Calculated properties

r2SCAN meta-GGA run on NaMg2B6C6 in No. 162 finished: total magnetic moment per atom = 0.00 μ_B/atom
r2SCAN+D4 run on GaSiTe2 in P3m1 finished: total magnetic moment per atom = 0.00 μ_B/atom
r2SCAN meta-GGA run on CaCu6O8 in No. 225 (remark: the magnetic order is undecided) finished: total magnetic moment per atom = 0.13 μ_B/atom
r2SCAN meta-GGA run on MgSiAs2 in No. 112 finished: total magnetic moment per atom = 0.00 μ_B/atom
r2SCAN+rVV10 run on OsSi in No. 216 finished: total magnetic moment per atom = 0.00 μ_B/atom
r2SCAN meta-GGA run on In2Se3 in No. 7 finished: total magnetic moment per atom = 0.00 μ_B/atom
r2SCAN meta-GGA run on BiMgO3 in No. 146 finished: total magnetic moment per atom = 0.00 μ_B/atom
r2SCAN meta-GGA run on Ge2SbO6 in No. 136 finished: total magnetic moment per atom = 0.00 μ_B/atom
DFT (PBEsol) run on Sc6ZrTe9 in No. 162 finished: total magnetic moment per atom = 0.00 μ_B/atom
r2SCAN meta-GGA run on Al2S3 in Cc finished: total magnetic moment per atom = 0.00 μ_B/atom
r2SCAN meta-GGA run on MgOs2O6 in P42/mnm finished: total magnetic moment per atom = 0.00 μ_B/atom
DFT (PBEsol) run on MgIn8Pb2 in I4/mmm finished: total magnetic moment per atom = 0.00 μ_B/atom